* aqueous In-As scission with OH⁻ as the etching species (In(OH)2(H2O)-AsH2 cluster for InAs), extra explicit H2O: 4, etchant: 1 mol/L, reaction type: hydrolysis: ωB97M-V/SMD//B3LYP-D4 (remark: this method missed its lab check; the metal has fewer neighbors than in many solids, so may react far more easily than its film; the metal may hold too few waters; ωB97M-V's barriers on metals are below measured ones) gas-phase electronic component of the free-energy barrier at 25 °C 93.1 kJ mol⁻¹, continuum solvation contribution to ΔG‡ at 25 °C 25.2 kJ mol⁻¹, ZPE contribution to ΔG‡ at 25 °C -13.2 kJ mol⁻¹, thermal contribution to the activation enthalpy (excluding zero-point energy) at 25 °C -1.9 kJ mol⁻¹, entropy term (-TΔS) of the free energy barrier at 25 °C 5.9 kJ mol⁻¹
* aqueous Sn–N bond scission via acid hydrolysis with H3O⁺ in a SnF3-NHSn(OH)3 cluster representing the oxidized surface of tin nitride, extra explicit H2O: 3, etchant: 1 mol/L, reaction type: hydrolysis: ωB97M-V/SMD//B3LYP-D4 (remark: this method missed its lab check; the metal has fewer neighbors than in many solids, so may react far more easily than its film; the metal may hold too few waters; ωB97M-V's barriers on metals are below measured ones; forms with a further bridge, which can be much lower, were left out) gas-phase electronic component of the free-energy barrier at 25 °C 148.6 kJ mol⁻¹, continuum solvation contribution to ΔG‡ at 25 °C -57.7 kJ mol⁻¹, ZPE contribution to ΔG‡ at 25 °C -1.7 kJ mol⁻¹, thermal contribution to the activation enthalpy (excluding zero-point energy) at 25 °C -0.4 kJ mol⁻¹, entropy term (-TΔS) of the free energy barrier at 25 °C 0.7 kJ mol⁻¹
* aqueous Si–Si bond cleavage in SiF3-SiH3 (a cluster model of silicon) by H2O with the assistance of NH3, 3 extra explicit H2O, [etchant] = 1 M, associative pathway: ωB97M-V/SMD//B3LYP-D4 (remark: this method missed its lab check) gas-phase electronic component of the free-energy barrier at 25 °C 69.1 kJ mol⁻¹, continuum solvation contribution to ΔG‡ at 25 °C 17.6 kJ mol⁻¹, ZPE contribution to ΔG‡ at 25 °C -9.6 kJ mol⁻¹, thermal contribution to the activation enthalpy (excluding zero-point energy) at 25 °C 0.3 kJ mol⁻¹, entropy term (-TΔS) of the free energy barrier at 25 °C -2.9 kJ mol⁻¹
* aqueous oxidation of the Si-Si bond of SiH2(NH2)-SiH3 (a cluster model of silicon-rich nitride) by H2O2, microsolvated by 3 additional H2O, c(etchant) = 1 mol/L, oxidation in multiple steps: ωB97M-V/SMD//B3LYP-D4 (remark: this method missed its lab check; probably overstates the barrier, as another protonated group would leave first; probably too high, as this functional overestimates saddles with a long O-O bond) gas-phase electronic component of the free-energy barrier at 25 °C 57.8 kJ mol⁻¹, continuum solvation contribution to ΔG‡ at 25 °C 11.3 kJ mol⁻¹, ZPE contribution to ΔG‡ at 25 °C -5.3 kJ mol⁻¹, thermal contribution to the activation enthalpy (excluding zero-point energy) at 25 °C -0.4 kJ mol⁻¹, entropy term (-TΔS) of the free energy barrier at 25 °C 2.0 kJ mol⁻¹
* Hf–O bond cleavage of the Hf(OH)3–OY(OH)2(H2O) cluster (a doped/mixed HfO2 model) by H2O2 in water, O–O bond retained, 3 additional explicit water molecules, 1 M etchant, pathway in which the metal first binds the incoming group: ωB97M-V/SMD//B3LYP-D4 (remark: this method missed its lab check; the metal has fewer neighbors than in many solids, so may react far more easily than its film; the metal may hold too few waters; ωB97M-V's barriers on metals are below measured ones; forms with a further bridge, which can be much lower, were left out) gas-phase electronic component of the free-energy barrier at 25 °C 142.2 kJ mol⁻¹, continuum solvation contribution to ΔG‡ at 25 °C -78.9 kJ mol⁻¹, ZPE contribution to ΔG‡ at 25 °C -3.3 kJ mol⁻¹, thermal contribution to the activation enthalpy (excluding zero-point energy) at 25 °C -1.1 kJ mol⁻¹, entropy term (-TΔS) of the free energy barrier at 25 °C 2.3 kJ mol⁻¹
* F⁻-induced Si–O bond scission in the SiO2 model cluster Si(OSiH3)3-OH in water, 3 extra explicit H2O, [etchant] = 1 M, associative pathway: ωB97M-V/SMD//B3LYP-D4 (remark: this method missed its lab check) gas-phase electronic component of the free-energy barrier at 25 °C -44.2 kJ mol⁻¹, ZPE contribution to ΔG‡ at 25 °C 1.4 kJ mol⁻¹, thermal contribution to the activation enthalpy (excluding zero-point energy) at 25 °C -5.2 kJ mol⁻¹
* the aqueous cleavage of the Si-Cl bond of Si(SiH3)3-Cl (a cluster model of silicon after a halogen's etch) by HO2⁻ (keeping its O-O bond), 3 further explicit waters, etchant at 1 mol/L, associative path: ωB97M-V/SMD//B3LYP-D4 (remark: this method missed its lab check; rough, as its top isn't a saddle) gas-phase electronic component of the free-energy barrier at 25 °C -84.5 kJ mol⁻¹, continuum solvation contribution to ΔG‡ at 25 °C 52.0 kJ mol⁻¹, ZPE contribution to ΔG‡ at 25 °C 1.7 kJ mol⁻¹, thermal contribution to the activation enthalpy (excluding zero-point energy) at 25 °C 5.1 kJ mol⁻¹, entropy term (-TΔS) of the free energy barrier at 25 °C 41.4 kJ mol⁻¹
* aqueous cleavage of the Ge-Ge bond of GeH(GeH3)(OH)-GeH3 (a cluster model of germanium) by acid hydrolysis with H3O⁺, explicit solvation by 3 extra waters, 1 molar etchant, direct channel, not via an adduct: ωB97M-V/SMD//B3LYP-D4 (remark: this method missed its lab check; probably too high, as the hydronium must stay beside the bond; ωB97M-V's barriers for Ge and SiGe are far above those from measured etch rates) gas-phase electronic component of the free-energy barrier at 25 °C 169.4 kJ mol⁻¹, continuum solvation contribution to ΔG‡ at 25 °C -55.8 kJ mol⁻¹, ZPE contribution to ΔG‡ at 25 °C 0.1 kJ mol⁻¹, thermal contribution to the activation enthalpy (excluding zero-point energy) at 25 °C -2.2 kJ mol⁻¹, entropy term (-TΔS) of the free energy barrier at 25 °C 57.3 kJ mol⁻¹
* Si–C bond cleavage in the SiC or SiCO cluster model SiF3-C(SiH3)3 by F⁻ in aqueous solution, 3 extra explicit H2O, [etchant] = 1 M, associative pathway: ωB97M-V/SMD//B3LYP-D4 (remark: this method missed its lab check; rough, as its top isn't a saddle) gas-phase electronic component of the free-energy barrier at 25 °C 130.7 kJ mol⁻¹, continuum solvation contribution to ΔG‡ at 25 °C -35.2 kJ mol⁻¹, ZPE contribution to ΔG‡ at 25 °C -4.7 kJ mol⁻¹, thermal contribution to the activation enthalpy (excluding zero-point energy) at 25 °C -2.9 kJ mol⁻¹, entropy term (-TΔS) of the free energy barrier at 25 °C 6.0 kJ mol⁻¹
* cleavage of the Si–H bond in the Si(OSiH3)(SiH3)2–H cluster model of native silicon oxide by NH2O⁻ in aqueous solution, 3 extra explicit H2O, [etchant] = 1 M, associative pathway: ωB97M-V/SMD//B3LYP-D4 (remark: this method missed its lab check) gas-phase electronic component of the free-energy barrier at 25 °C 128.8 kJ mol⁻¹, continuum solvation contribution to ΔG‡ at 25 °C -46.3 kJ mol⁻¹, ZPE contribution to ΔG‡ at 25 °C -14.2 kJ mol⁻¹, thermal contribution to the activation enthalpy (excluding zero-point energy) at 25 °C -1.9 kJ mol⁻¹, entropy term (-TΔS) of the free energy barrier at 25 °C 6.4 kJ mol⁻¹
* the aqueous cleavage of the Ge-O bond of Ge(OGeH3)2(OH)-OGeH3 (a cluster model of GeO2) by acid hydrolysis with H3O⁺, 3 further explicit waters, etchant at 1 mol/L, associative path: ωB97M-V/SMD//B3LYP-D4 (remark: this method missed its lab check; probably too high, as the hydronium must stay beside the bond) gas-phase electronic component of the free-energy barrier at 25 °C -114.3 kJ mol⁻¹, continuum solvation contribution to ΔG‡ at 25 °C 82.1 kJ mol⁻¹, ZPE contribution to ΔG‡ at 25 °C 13.5 kJ mol⁻¹, thermal contribution to the activation enthalpy (excluding zero-point energy) at 25 °C -7.0 kJ mol⁻¹, entropy term (-TΔS) of the free energy barrier at 25 °C 70.7 kJ mol⁻¹
* aqueous-phase reaction Si(OH)3-Si(OH)3 + HF2⁻ (Si–Si cleavage, Si cluster model), 3 extra explicit H2O, [etchant] = 1 M, associative pathway: ωB97M-V/SMD//B3LYP-D4 (remark: this method missed its lab check) gas-phase electronic component of the free-energy barrier at 25 °C -98.2 kJ mol⁻¹, continuum solvation contribution to ΔG‡ at 25 °C 85.7 kJ mol⁻¹, ZPE contribution to ΔG‡ at 25 °C 16.7 kJ mol⁻¹, thermal contribution to the activation enthalpy (excluding zero-point energy) at 25 °C -6.0 kJ mol⁻¹, entropy term (-TΔS) of the free energy barrier at 25 °C 67.6 kJ mol⁻¹
* the aqueous cleavage of the Hf-O bond of Hf(OH)3-OHf(OH)3 (a cluster model of HfO2) by NH2OH (by its O), 3 further explicit waters, etchant at 1 mol/L, a path on which the metal first binds the new group: ωB97M-V/SMD//B3LYP-D4 (remark: this method missed its lab check; the metal has fewer neighbors than in many solids, so may react far more easily than its film; the metal may hold too few waters; ωB97M-V's barriers on metals are below measured ones; forms with a further bridge, which can be much lower, were left out) gas-phase electronic component of the free-energy barrier at 25 °C 95.6 kJ mol⁻¹, continuum solvation contribution to ΔG‡ at 25 °C -34.3 kJ mol⁻¹, ZPE contribution to ΔG‡ at 25 °C -3.3 kJ mol⁻¹, thermal contribution to the activation enthalpy (excluding zero-point energy) at 25 °C -0.5 kJ mol⁻¹, entropy term (-TΔS) of the free energy barrier at 25 °C -1.0 kJ mol⁻¹
* the aqueous cleavage of the Hf-O bond of HfF3-OHf(OH)3 (a cluster model of HfO2) by OH⁻, 3 further explicit waters, etchant at 1 mol/L, hydrolysis: ωB97M-V/SMD//B3LYP-D4 (remark: this method missed its lab check; the metal has fewer neighbors than in many solids, so may react far more easily than its film; the metal may hold too few waters; ωB97M-V's barriers on metals are below measured ones; forms with a further bridge, which can be much lower, were left out) gas-phase electronic component of the free-energy barrier at 25 °C 58.8 kJ mol⁻¹, continuum solvation contribution to ΔG‡ at 25 °C 8.7 kJ mol⁻¹, ZPE contribution to ΔG‡ at 25 °C -0.2 kJ mol⁻¹, thermal contribution to the activation enthalpy (excluding zero-point energy) at 25 °C -0.2 kJ mol⁻¹, entropy term (-TΔS) of the free energy barrier at 25 °C -0.5 kJ mol⁻¹
* Si-Si bond cleavage in SiF3-SiH2OH (a cluster model of silicon) by HF2⁻ in aqueous solution, 3 extra explicit H2O, [etchant] = 1 M, associative pathway: ωB97M-V/SMD//B3LYP-D4 (remark: this method missed its lab check) gas-phase electronic component of the free-energy barrier at 25 °C 68.6 kJ mol⁻¹, continuum solvation contribution to ΔG‡ at 25 °C -19.0 kJ mol⁻¹, ZPE contribution to ΔG‡ at 25 °C 0.3 kJ mol⁻¹, thermal contribution to the activation enthalpy (excluding zero-point energy) at 25 °C -0.3 kJ mol⁻¹, entropy term (-TΔS) of the free energy barrier at 25 °C -0.3 kJ mol⁻¹
* the aqueous oxidation of the Ge-Ge bond of GeH(SiH3)2-GeH3 (a cluster model of SiGe) by peracetic acid, 3 further explicit waters, etchant at 1 mol/L, one-step oxidation: ωB97M-V/SMD//B3LYP-D4 (remark: this method missed its lab check; B3LYP-D4 and ωB97M-V disagree, so the saddle may be misplaced; probably too high, as this functional overestimates saddles with a long O-O bond; ωB97M-V's barriers for Ge and SiGe are far above those from measured etch rates) gas-phase electronic component of the free-energy barrier at 25 °C 132.6 kJ mol⁻¹, continuum solvation contribution to ΔG‡ at 25 °C -25.7 kJ mol⁻¹, ZPE contribution to ΔG‡ at 25 °C -3.6 kJ mol⁻¹, thermal contribution to the activation enthalpy (excluding zero-point energy) at 25 °C 5.6 kJ mol⁻¹, entropy term (-TΔS) of the free energy barrier at 25 °C 42.4 kJ mol⁻¹
* silicon-germanium bond oxidation by an aqueous etchant of H2O2 plus HCl in the Si(GeH3)2(OH)-GeH3 cluster used to model SiGe, extra explicit H2O: 3, etchant: 1 M and preassociated, oxidation: multistep: ωB97M-V/SMD//B3LYP-D4 (remark: this method missed its lab check; a structure keeps a stray imaginary mode; ωB97M-V's barriers for Ge and SiGe are far above those from measured etch rates) gas-phase electronic component of the free-energy barrier at 25 °C 123.2 kJ mol⁻¹, continuum solvation contribution to ΔG‡ at 25 °C -65.3 kJ mol⁻¹, ZPE contribution to ΔG‡ at 25 °C -3.3 kJ mol⁻¹, thermal contribution to the activation enthalpy (excluding zero-point energy) at 25 °C 5.7 kJ mol⁻¹, entropy term (-TΔS) of the free energy barrier at 25 °C 43.2 kJ mol⁻¹
* the aqueous cleavage of the Si-O bond of SiF3-OSiF3 (a cluster model of SiO2) by HF2⁻, 3 further explicit waters, etchant at 1 mol/L, associative path: ωB97M-V/SMD//B3LYP-D4 (remark: this method missed its lab check; rough, as its top isn't a saddle) gas-phase electronic component of the free-energy barrier at 25 °C -80.9 kJ mol⁻¹, continuum solvation contribution to ΔG‡ at 25 °C 43.6 kJ mol⁻¹, ZPE contribution to ΔG‡ at 25 °C 5.2 kJ mol⁻¹, thermal contribution to the activation enthalpy (excluding zero-point energy) at 25 °C 2.5 kJ mol⁻¹
* the aqueous cleavage of the Si-Si bond of Si(OH)3-Si(SiH3)(GeH3)2 (a cluster model of SiGe) by water, 3 further explicit waters, in pure water, associative path: ωB97M-V/SMD//B3LYP-D4 (remark: this method missed its lab check) gas-phase electronic component of the free-energy barrier at 25 °C 17.3 kJ mol⁻¹, continuum solvation contribution to ΔG‡ at 25 °C 4.7 kJ mol⁻¹, ZPE contribution to ΔG‡ at 25 °C 11.6 kJ mol⁻¹, thermal contribution to the activation enthalpy (excluding zero-point energy) at 25 °C -5.6 kJ mol⁻¹, entropy term (-TΔS) of the free energy barrier at 25 °C 55.9 kJ mol⁻¹
* the aqueous oxidation of the Ge-Ge bond of GeH3-GeH3 (a cluster model of germanium) by H2SO5, 3 further explicit waters, etchant at 1 mol/L, its parts already together, one-step oxidation: ωB97M-V/SMD//B3LYP-D4 (remark: this method missed its lab check; B3LYP-D4 and ωB97M-V disagree, so the saddle may be misplaced; probably too high, as this functional overestimates saddles with a long O-O bond; ωB97M-V's barriers for Ge and SiGe are far above those from measured etch rates) gas-phase electronic component of the free-energy barrier at 25 °C 106.3 kJ mol⁻¹, continuum solvation contribution to ΔG‡ at 25 °C 6.4 kJ mol⁻¹, ZPE contribution to ΔG‡ at 25 °C -4.3 kJ mol⁻¹, thermal contribution to the activation enthalpy (excluding zero-point energy) at 25 °C 2.7 kJ mol⁻¹, entropy term (-TΔS) of the free energy barrier at 25 °C 42.2 kJ mol⁻¹
* Si-O bond breaking by the H3PO4/H3O⁺ pair in the water-solvated Si(OSiH3)(CH3)2-OSiH3 cluster model of a low-dielectric-constant organosilicate, associative reaction path, 1 M etchant as a preformed complex, 3 added explicit waters: ωB97M-V/SMD//B3LYP-D4 (remark: this method missed its lab check) gas-phase electronic component of the free-energy barrier at 25 °C 16.6 kJ mol⁻¹, continuum solvation contribution to ΔG‡ at 25 °C -1.6 kJ mol⁻¹, ZPE contribution to ΔG‡ at 25 °C 6.6 kJ mol⁻¹, thermal contribution to the activation enthalpy (excluding zero-point energy) at 25 °C 0.4 kJ mol⁻¹, entropy term (-TΔS) of the free energy barrier at 25 °C 58.9 kJ mol⁻¹
* oxidation of the Si-Ge bond in the SiGe cluster model Si(OH)F2-GeH3 by aqueous peracetic acid, microsolvated by 3 additional H2O, c(etchant) = 1 mol/L, oxidation in multiple steps: ωB97M-V/SMD//B3LYP-D4 (remark: this method missed its lab check; ωB97M-V's barriers for Ge and SiGe are far above those from measured etch rates) gas-phase electronic component of the free-energy barrier at 25 °C 12.4 kJ mol⁻¹, continuum solvation contribution to ΔG‡ at 25 °C -14.6 kJ mol⁻¹, ZPE contribution to ΔG‡ at 25 °C 6.8 kJ mol⁻¹, thermal contribution to the activation enthalpy (excluding zero-point energy) at 25 °C -2.8 kJ mol⁻¹, entropy term (-TΔS) of the free energy barrier at 25 °C 61.2 kJ mol⁻¹
* reaction GeH2(GeH3)-GeH3 + H2O (Ge-Ge cleavage, aqueous, Ge cluster model), no added explicit water, 1 mol L⁻¹ etchant, direct reaction path bypassing any adduct: ωB97M-V/SMD//B3LYP-D4 (remark: this method missed its lab check; ωB97M-V's barriers for Ge and SiGe are far above those from measured etch rates) gas-phase electronic component of the free-energy barrier at 25 °C 195.2 kJ mol⁻¹, continuum solvation contribution to ΔG‡ at 25 °C -24.2 kJ mol⁻¹, ZPE contribution to ΔG‡ at 25 °C 3.5 kJ mol⁻¹, thermal contribution to the activation enthalpy (excluding zero-point energy) at 25 °C -1.5 kJ mol⁻¹, entropy term (-TΔS) of the free energy barrier at 25 °C 24.9 kJ mol⁻¹
* attack of aqueous HF2⁻, accompanied by NH4⁺, that breaks the Ge–Ge bond of the Ge cluster model GeH2(OH)-GeH3, microsolvated by 3 additional H2O, c(preassociated etchant) = 1 mol/L, direct path without an adduct: ωB97M-V/SMD//B3LYP-D4 (remark: this method missed its lab check; ωB97M-V's barriers for Ge and SiGe are far above those from measured etch rates) gas-phase electronic component of the free-energy barrier at 25 °C 70.5 kJ mol⁻¹, continuum solvation contribution to ΔG‡ at 25 °C 6.9 kJ mol⁻¹, ZPE contribution to ΔG‡ at 25 °C 4.1 kJ mol⁻¹, thermal contribution to the activation enthalpy (excluding zero-point energy) at 25 °C 0.2 kJ mol⁻¹, entropy term (-TΔS) of the free energy barrier at 25 °C 49.6 kJ mol⁻¹